{"formula": "Ga7BAs4Sb4", "sg": "P1", "case": "Sn substituting for As (site 1 of 4), 1 in 8", "xc": "HSE06", "calculated gap between filled and empty levels [eV]": 0.000}
{"formula": "RhCo3Sb12", "sg": "R-3, rhombohedral", "case": "neutral antisite antimony on the cobalt sublattice (Sb_Co), simulation box of 32 atoms", "xc": "HSE06", "calculated gap between filled and empty levels [eV]": 0.000}
{"formula": "InN", "case": "molybdenum dopant on an indium site (Mo_In), 1 out of 18", "xc": "PBEsol", "remark": "doubtful: the moment doesn't fit the electron count, so bands are partly filled on this k-mesh", "calculated gap between filled and empty levels [eV]": 0.000}
{"formula": "ordered In0.625Ga0.375As0.375Sb0.625", "sg": "Cm, monoclinic", "case": "tellurium dopant on an arsenic site (Te_As) (site 1 of 3), 1 out of 6", "xc": "HSE06", "calculated gap between filled and empty levels [eV]": 0.000}
{"formula": "Cd2Hg2Zn3Te7", "sg": "Cm", "case": "As substituting for Te (site 2 of 7), 1 in 21", "xc": "HSE06", "calculated gap between filled and empty levels [eV]": 0.000}
{"formula": "VGeO4", "sg": "I-4", "case": "neutral V interstitial, 30-atom cell", "xc": "HISS", "calculated gap between filled and empty levels [eV]": 1.812, "net spin moment of the cell [μB]": 10, "largest spin moment on one atom [μB]": 2.422}
{"formula": "AgAuGa2Se4", "sg": "I-4, tetragonal", "case": "magnesium dopant on a silver site (Mg_Ag), 1 out of 5", "xc": "TM", "calculated gap between filled and empty levels [eV]": 0.000}
{"formula": "MgMoN2", "sg": "P63/mmc", "case": "Ti substituting for Mo, 1 in 8", "xc": "PBEsol", "calculated gap between filled and empty levels [eV]": 0.000}
{"formula": "stannite Cu2FeSnS4", "case": "zinc dopant on a copper site (Zn_Cu), 1 out of 8", "xc": "r2SCAN+rVV10", "remark": "not the ground state", "calculated gap between filled and empty levels [eV]": 0.000}
{"formula": "thortveitite-type In2Si2O7", "case": "vanadium dopant on an indium site, 1 out of 6", "xc": "r2SCAN+rVV10", "calculated gap between filled and empty levels [eV]": 1.012}
{"formula": "UPd2S4", "sg": "C2/c, monoclinic", "xc": "HSE12s", "calculated gap between filled and empty levels [eV]": 1.618, "largest spin moment on one atom [μB]": 1.895}
{"formula": "kesterite Cu2ZnSnSe4", "sg": "I-4", "case": "Au substituting for Cu (site 1 of 2), 1 in 10", "xc": "optB86b-vdW", "calculated gap between filled and empty levels [eV]": 0.000}